| crystal | system | method | remark | result |
|---|---|---|---|---|
| bare In0.5Ga0.5As(110) | etch step (*As)2(*AsBr)GaBr → the surface without it + GaBr(g) (GaBr leaving; once the site has reacted with 1 Br2), 1.46 nm² cell | rev-vdW-DF2//r²SCAN+rVV10 | not checked against measurements; the alloy is an ordered stand-in | reaction energy (to the separated products) 2.20 eV |
| Zn/Ge co-doped zinc-blende GaN (8.33% Zn and 8.33% Ge, as fractions of cation sites) | zero external stress, random alloy modelled by one Ga40Zn4Ge4N48 SQS | r²SCAN+rVV10 | - | volume per cation site 22.65 Å³ |